Calculated properties

At the SevenNet-l3i5 (machine-learned potential) level, InAl4N2P3 in R3m, no. 160 (+1% biaxial strain in the (10-10) plane) shows a wavenumber of the lowest-lying optical phonon at the Brillouin zone centre (negative if imaginary) of 51.39 cm⁻¹.
According to r2SCAN+D4, Ba2NF in R-3m (+2.4% biaxial strain in the (0001) plane) has a wavenumber of the lowest-lying optical phonon at the Brillouin zone centre (negative if imaginary) of 41.48 cm⁻¹.
At the r2SCAN level, ZrAu2 in I4/mmm, no. 139 shows an electronic DOS in a window of about ±0.2 eV centered on the Fermi energy of 0.548 states/eV per atom and a Fermi velocity averaged over the Fermi surface of 2.602 10⁵ m/s.
According to HSEsol, Al3B2P3As2 in R3m, no. 160 (-1.5% biaxial strain in the (0001) plane) has an average volume per atom of 17.0 Å3/atom.